DFT results

Ba2PtHgN [P4/mmm, No. 123] by DFT (LDA) => D(E) averaged from about 0.2 eV below to about 0.2 eV above EF 0.657 states/eV per atom, GH 27.72 GPa, polycrystalline Young's modulus (Hill) 73.22 GPa, elastic constant C11 99.19 GPa, elastic constant C12 25.07 GPa, elastic constant C13 42.73 GPa
Hf3Ta3Si4 [Amm2, No. 38], uniaxial strain ε = -2% along [100] by DFT (r2SCAN) => D(E) averaged from about 0.2 eV below to about 0.2 eV above EF 0.279 states/eV per atom, ΔE vs. the undeformed cell 4.298 meV per atom, uniaxial normal stress (compression negative) -3.938 GPa
CaPdSn6 [P4/mmm, No. 123] by rMGGAC => D(E) averaged from about 0.2 eV below to about 0.2 eV above EF 0.536 states/eV per atom
BaSrTiRuO6 [F-43m, No. 216], uniaxial strain ε = +3% along [111] by DFT (r2SCAN) => D(E) averaged from about 0.2 eV below to about 0.2 eV above EF 0.220 states/eV per atom, spin polarisation near the Fermi level -100 %, highest spin magnetic moment among all atomic sites 1.254 μB, ΔE vs. the undeformed cell 8.745 meV per atom, uniaxial normal stress (compression negative) 7.503 GPa
LuN2 [Fm-3m, No. 225], using the NpN2 cell parameters by DFT (r2SCAN) => D(E) averaged from about 0.2 eV below to about 0.2 eV above EF 1.194 states/eV per atom, mean Fermi speed 3.677 10⁵ m/s, elastic constant C12 316.3 GPa, elastic constant C44 55.61 GPa
SrCaSn4 [P2/m] by DFT-PBEsol (remark: doubtful) => D(E) averaged from about 0.2 eV below to about 0.2 eV above EF 0.147 states/eV per atom
V2NbGa2 [P4/mbm, No. 127] by DFT (r2SCAN) => D(E) averaged from about 0.2 eV below to about 0.2 eV above EF 0.474 states/eV per atom
RhPdAs [P4/nmm, No. 129], uniaxial strain ε = +0.8% along [100] by hybrid DFT (HSE06) => D(E) averaged from about 0.2 eV below to about 0.2 eV above EF 0.128 states/eV per atom, ΔE vs. the undeformed cell 0.447 meV per atom, uniaxial normal stress (compression negative) 1.178 GPa
TiCo [P4/mmm, No. 123], using the TiIr cell parameters by WC => D(E) averaged from about 0.2 eV below to about 0.2 eV above EF 1.371 states/eV per atom, mean Fermi speed 2.698 10⁵ m/s, highest spin magnetic moment among all atomic sites 0.000 μB
β-Nb2C [P-31m], at 3 GPa by AM05 => D(E) averaged from about 0.2 eV below to about 0.2 eV above EF 0.440 states/eV per atom
CrB-type vanadium monoboride, uniaxial strain ε = -2.25% along [100] by DFT (r2SCAN) => D(E) averaged from about 0.2 eV below to about 0.2 eV above EF 0.287 states/eV per atom, mean Fermi speed 4.295 10⁵ m/s, ΔE vs. the undeformed cell 7.112 meV per atom, uniaxial normal stress (compression negative) -11.30 GPa
Re5Fe [Cmmm, No. 65] by AM05 => D(E) averaged from about 0.2 eV below to about 0.2 eV above EF 0.978 states/eV per atom, spin polarisation near the Fermi level -4.39 %, highest spin magnetic moment among all atomic sites 1.242 μB